DFT results

formula & symmetry & system & theory & result \\
\hline
orthorhombic Zr₃NiO & Cmcm & +0.5% uniaxial strain along [100] & PBEsol+DMFT & maximum PM-phase persistent d-shell moment 0.054 μ_B; maximum short-time (τ = 0) d-shell moment 1.059 μ_B; quasiparticle mass enhancement 1/Z 1.057 \\
hexagonal Mo₃GaC₂ & P6₃/mmc & on the lattice of Cr3GaC2 & PBEsol+DMFT & maximum PM-phase persistent d-shell moment 0.093 μ_B; maximum short-time (τ = 0) d-shell moment 1.730 μ_B; quasiparticle mass enhancement 1/Z 1.088 \\
tetragonal Cr₂NiCu & P4/mmm & - & PBEsol+DMFT & maximum PM-phase persistent d-shell moment 0.638 μ_B; maximum short-time (τ = 0) d-shell moment 2.162 μ_B; quasiparticle mass enhancement 1/Z 1.610 \\
orthorhombic Mn₂Ni₄PtPd & Pmmm & - & PBEsol+DMFT & maximum PM-phase persistent d-shell moment 3.719 μ_B; maximum short-time (τ = 0) d-shell moment 3.849 μ_B \\
monoclinic Ba₂NiI & P2₁/m & - & PBEsol+DMFT & maximum PM-phase persistent d-shell moment 0.006 μ_B; maximum short-time (τ = 0) d-shell moment 0.436 μ_B; quasiparticle mass enhancement 1/Z 1.000 \\
tetragonal Co₅Ir & P4/mmm & -1.5% biaxial strain in the (001) plane, other dimensions held & PBEsol+DMFT & maximum PM-phase persistent d-shell moment 0.725 μ_B; maximum short-time (τ = 0) d-shell moment 1.599 μ_B; quasiparticle mass enhancement 1/Z 1.968 \\
orthorhombic Co₆PtNi₅ & Immm & - & PBEsol+DMFT & maximum PM-phase persistent d-shell moment 1.196 μ_B; maximum short-time (τ = 0) d-shell moment 1.739 μ_B; quasiparticle mass enhancement 1/Z 2.797 \\
tetragonal Co₄PtNi₄ & I4/mmm & - & PBEsol+DMFT & maximum PM-phase persistent d-shell moment 1.080 μ_B; maximum short-time (τ = 0) d-shell moment 1.705 μ_B; quasiparticle mass enhancement 1/Z 2.503 \\
monoclinic SiMnSe₄ & C2/m & - & PBEsol+DMFT & maximum PM-phase persistent d-shell moment 3.098 μ_B; maximum short-time (τ = 0) d-shell moment 3.338 μ_B \\
cubic Co₇Sn & Fm3̄m & - & PBEsol+DMFT & maximum PM-phase persistent d-shell moment 0.897 μ_B; maximum short-time (τ = 0) d-shell moment 1.686 μ_B; quasiparticle mass enhancement 1/Z 2.095 \\
cubic LiScPdGe & P4̄3m & -1.5% biaxial strain in the (111) plane & PBEsol+DMFT & maximum PM-phase persistent d-shell moment 0.000 μ_B; maximum short-time (τ = 0) d-shell moment 0.782 μ_B; quasiparticle mass enhancement 1/Z 1.003 \\
orthorhombic HfCoSi & Pnma & - & PBEsol+DMFT & maximum PM-phase persistent d-shell moment 0.160 μ_B; maximum short-time (τ = 0) d-shell moment 1.403 μ_B; quasiparticle mass enhancement 1/Z 1.209 \\
rhombohedral Ba₂CoB₂O₆ & R3̄m & - & PBEsol+DMFT & maximum PM-phase persistent d-shell moment 2.879 μ_B; maximum short-time (τ = 0) d-shell moment 2.900 μ_B \\
rhombohedral Fe₄CoIn₂ & R3̄m & +1.5% uniaxial strain along [0001] & PBEsol+DMFT & maximum PM-phase persistent d-shell moment 2.165 μ_B; maximum short-time (τ = 0) d-shell moment 2.523 μ_B \\
trigonal Co₂IrSi₂ & P3m1 & - & PBEsol+DMFT & maximum PM-phase persistent d-shell moment 0.663 μ_B; maximum short-time (τ = 0) d-shell moment 1.585 μ_B; quasiparticle mass enhancement 1/Z 1.395 \\
hexagonal W₂TiSe₆ & P6̄m2 & - & PBEsol+DMFT & maximum PM-phase persistent d-shell moment 0.050 μ_B; maximum short-time (τ = 0) d-shell moment 1.490 μ_B; quasiparticle mass enhancement 1/Z 1.071 \\